Crystal, Space group, Functional, D_calc [g cm⁻³], avg. NN distance rNN [Å], Lattice parameter along the a axis [Å], b lattice parameter [Å], Cell length c [Å], "⟨dNN⟩ (Ag site, 12-fold coordination) [Å]"
AuCuAgSn, "Ama2, orthorhombic", DFT (r2SCAN), 11.41, 2.732, 4.427, 10.21, 6.270, 2.959